Simulation summary

formula & system & functional & remark & result \\
\hline
the reaction H2O2* → OOH* + H* on Rh(111) precovered with 9.9 CO per nm² & 1.01 nm² cell & harmonic transition-state theory on optB88-vdW//rev-vdW-DF2 & the same calculation in rev-vdW-DF2 missed its lab check on clean surfaces' barriers & 200 °C forward rate constant, log10(k/s⁻¹) 3.4; 300 °C forward rate constant, log10(k/s⁻¹) 5.0; 400 °C forward rate constant, log10(k/s⁻¹) 6.2; base-10 logarithm of the reaction probability per incident gas molecule at 300 °C, if not blocked by the layer -5.7 \\
reaction NiCl* → Ni* + Cl* on Ni/Si-terminated NiSi(010) (axes b < a < c) & - & harmonic transition-state theory on optB88-vdW//rev-vdW-DF2 & the same calculation in rev-vdW-DF2 missed its lab check on barriers; the saddle has no imaginary mode on a rigid slab; the saddle is mainly another motion than the bond's breaking & 200 °C forward rate constant, log10(k/s⁻¹) 11.0; 300 °C forward rate constant, log10(k/s⁻¹) 11.3; 400 °C forward rate constant, log10(k/s⁻¹) 11.4; log10(k_rev/s⁻¹) at 300 °C, per site at unit coverages 9.8 \\
SiH3N(CH3)2* → N(CH3)2* + SiH3* step on Si-terminated tetragonal-phase MoSi2(112) at a CO pre-coverage of 8.1 nm⁻² & slab cell with a surface area of 1.24 nm² & harmonic transition-state theory on rev-vdW-DF2 & this method missed its lab check on clean surfaces' barriers; the surface itself rearranges; the layer rearranges into a lower form than its reference; the layer has a lower arrangement that the search missed; counts from the reactant's rearranged layer; the top may be too high, as its layer is in a higher form than the reactant's; may include a further rebuilding of the surface; may be too fast, as any rise to the separated fragments isn't counted & 200 °C forward rate constant, log10(k/s⁻¹) -14.5; 300 °C forward rate constant, log10(k/s⁻¹) -10.1; 400 °C forward rate constant, log10(k/s⁻¹) -7.1 \\
reaction Ir(EtCp)(cod)* → Ir(EtCp)* + cod* on Ir(211) precovered with 7.7 NH per nm² & 1.82 nm² cell, cod: 1,5-cyclooctadiene & harmonic transition-state theory on optB88-vdW//rev-vdW-DF2 & the same calculation in rev-vdW-DF2 missed its lab check on clean surfaces' barriers; an adsorbed state may be short-lived; the path may rise further; only an estimate, as no saddle converged; may be too fast, as any rise to the separated fragments isn't counted & 200 °C forward rate constant, log10(k/s⁻¹) -10.4; 300 °C forward rate constant, log10(k/s⁻¹) -6.3; 400 °C forward rate constant, log10(k/s⁻¹) -3.4 \\
transfer of one oxygen atom from HCOOH* to the surface, leaving CHOH*, on Mo(321) initially covered with 2.4 Cp rings/nm² & slab cell with a surface area of 1.67 nm² & harmonic transition-state theory on optB88-vdW//rev-vdW-DF2 & the same calculation in rev-vdW-DF2 missed its lab check on clean surfaces' barriers; the layer has a lower arrangement that the search missed & 200 °C forward rate constant, log10(k/s⁻¹) 10.9; 300 °C forward rate constant, log10(k/s⁻¹) 11.3; 400 °C forward rate constant, log10(k/s⁻¹) 11.6; log10(k_rev/s⁻¹) at 300 °C, per site at unit coverages 0.8 \\
reaction Ru(CH2CHCHCH2)(PhEt)* → Ru(CH2CHCHCH2)* + PhEt* on Ru(0001) precovered with 3.8 NH per nm² & 1.59 nm² cell, PhEt: ethylbenzene & harmonic transition-state theory on optB88-vdW//rev-vdW-DF2 & the same calculation in rev-vdW-DF2 missed its lab check on clean surfaces' barriers; a bond is so stretched that an adsorbate may be little more than its pieces; may be too fast, as any rise to the separated fragments isn't counted & 200 °C forward rate constant, log10(k/s⁻¹) 9.8; 300 °C forward rate constant, log10(k/s⁻¹) 10.3; 400 °C forward rate constant, log10(k/s⁻¹) 10.6 \\
reaction Al(CH3CH(CH2)CH3)3Cl* + ZrCp2Cl* → Zr(CH3CH(CH2)CH3)Cp2Cl* + Al(CH3CH(CH2)CH3)2Cl* on Al-terminated D023-ZrAl3(110) & - & harmonic transition-state theory on r²SCAN+rVV10//rev-vdW-DF2 & the same calculation in rev-vdW-DF2 missed its lab check on barriers; a much lower path may exist; only an estimate, as no saddle converged & log10 of the forward rate constant in site⁻¹ s⁻¹ at 200 °C and unit coverages -6.6; log10 of the forward rate constant in site⁻¹ s⁻¹ at 300 °C and unit coverages -3.2; log10 of the forward rate constant in site⁻¹ s⁻¹ at 400 °C and unit coverages -0.9; log10(k_rev/s⁻¹) at 300 °C, per site at unit coverages -2.3 \\
reaction Me-amd* → CH3CNCH3* + CH3N* on Co/Si-terminated CoSi2(110) & Me-amd: N,N'-dimethylacetamidinate & harmonic transition-state theory on optB88-vdW//rev-vdW-DF2 & the same calculation in rev-vdW-DF2 missed its lab check on barriers & 200 °C forward rate constant, log10(k/s⁻¹) 5.1; 300 °C forward rate constant, log10(k/s⁻¹) 6.4; 400 °C forward rate constant, log10(k/s⁻¹) 7.3; log10(k_rev/s⁻¹) at 300 °C, per site at unit coverages -1.5 \\
AlH(CH3)2* dissociation to Al(CH3)2* + H* on the Al/Ni termination of NiAl(110), Cp-precovered at 3.7 nm⁻² & slab cell with a surface area of 1.64 nm² & harmonic transition-state theory on RPBE//rev-vdW-DF2 & the layer rearranges into a higher form than its reference, and a lower one may exist & 200 °C forward rate constant, log10(k/s⁻¹) 11.5; 300 °C forward rate constant, log10(k/s⁻¹) 11.9; 400 °C forward rate constant, log10(k/s⁻¹) 12.2 \\
CH3CCH* dissociating to CH2CCH* + H* on Al/Cu-terminated θ-CuAl2(101) & - & harmonic transition-state theory on optB88-vdW//rev-vdW-DF2 & the same calculation in rev-vdW-DF2 missed its lab check on barriers & 200 °C forward rate constant, log10(k/s⁻¹) -1.9; 300 °C forward rate constant, log10(k/s⁻¹) 0.7; 400 °C forward rate constant, log10(k/s⁻¹) 2.6; log10(k_rev/s⁻¹) at 300 °C, per site at unit coverages 4.2; log10 of the reaction probability per incident gas molecule at 300 °C -0.3 \\
reaction Hf(MeCp)2(NH2)* + H* → Hf(MeCp)(NH2)* + MeCpH* on Hf/N-terminated HfN(100) & MeCpH: 1-methylcyclopentadiene & harmonic transition-state theory on optB88-vdW//rev-vdW-DF2 & the same calculation in rev-vdW-DF2 missed its lab check on barriers; the saddle is only one stage's, and another may be higher; DFT didn't follow the whole path & log10 of the forward rate constant in site⁻¹ s⁻¹ at 200 °C and unit coverages 0.3; log10 of the forward rate constant in site⁻¹ s⁻¹ at 300 °C and unit coverages 2.6; log10 of the forward rate constant in site⁻¹ s⁻¹ at 400 °C and unit coverages 4.2; log10(k_rev/s⁻¹) at 300 °C, per site at unit coverages 2.9 \\